Computed values

(2×1) Si(100) with one chlorine atom chemisorbed on each atom of the surface dimers, etch step (*Si)2(*SiCl)SiCl + ClF(g) → (*Si)2SiClF + *SiCl2 (ClF breaking the Si-Si dimer bond), periodic slab with a lateral area of 1.18 nm² / r2SCAN+rVV10 (remark: the molecule's second half may instead land elsewhere or escape) / length of the new Si-F bond in the product 1.63 Å / length of the new Si-Cl bond in the product 2.09 Å